ilmenite-type NiMnO3 [R-3], element: Ni, temperature: 1200, vacancies: 2 / PET-OMat, by classical dynamics (remark: an upper limit) / log10 Ni self-diffusivity (or upper limit) in MD simulations with a universal machine-learned force field at T = 1200 K and 2% Ni-site vacancy concentration: -7.89 cm²/s